- NiYZn (Pmma): r2SCAN meta-GGA Y 4d projected DOS at the Fermi level (states/eV per Y atom) 0.83, Ni 3d projected DOS at the Fermi level (states/eV per Ni atom) 0.42, Zn 3d projected DOS at the Fermi level (states/eV per Zn atom) 0.010
- Br2GeSmY (P3m1): r²SCAN+rVV10 shortest Y–Ge distance 2.88 Å, shortest Sm–Ge distance 2.91 Å, shortest Y–Br distance 2.96 Å, shortest Sm–Br distance 3.00 Å
- As2NiO (P2_1/m): r2SCAN meta-GGA (remark: elastically unstable) density ρ 5.01 g/cm³
- SrGa2Si2 (I4/mmm): r2SCAN meta-GGA average atomic basin volume of strontium from Bader analysis 18.7 Å3, average atomic basin volume of gallium from Bader analysis 19.6 Å3, average atomic basin volume of silicon from Bader analysis 22.0 Å3
- AlCaIrSr (R3m): r²SCAN+rVV10 density of states at the Fermi level 0.59 per eV per atom
- Al2Ir3Sr (P6/mmm): r2SCAN meta-GGA Sr 4d projected DOS at the Fermi level (states/eV per Sr atom) 0.27, Ir 5d projected DOS at the Fermi level (states/eV per Ir atom) 0.66, Al 3p projected DOS at the Fermi level (states/eV per Al atom) 0.30
- Cs2H2Pd (Pnnm): r²SCAN+rVV10 shifted to the HSE06 gap long-wavelength refractive index 1.97, ion-clamped dielectric constant 3.88, refractive index at a wavelength of 589 nm 2.19, long-wavelength refractive-index anisotropy 0.135, double refraction for 589 nm light 0.278, photon energy at which the direct absorption coefficient reaches 1 μm⁻¹ 2.49 eV
- CaGe2Mg3 (C2/m): r2SCAN meta-GGA maximum ρλ over the transport axes 66.9 ×10⁻¹⁶ Ω m²